First-principles data

crystal	space group	theory	result
ZnTiSb2O6	P-1, triclinic	r²SCAN+rVV10	volumetric mass density 5.58 g cm⁻³; signed distance to the hull of all other phases (positive above) 8 meV/atom; atomization energy per atom 5.00 eV/atom
AgTiNbO5	Cm, monoclinic	r2SCAN	formation energy from the elements -2.5 eV/atom